rhombohedral Ge1 Si7 in R3m, #160 (+1% equibiaxial strain in (0001)) was studied in GFN1-xTB (tight binding), where its hole mass (harmonic mean over directions) equals 0.297 m_e, its energy relative to the unstrained cell equals 2.418 meV/atom and its mean in-plane stress, positive in tension equals 1.704 GPa.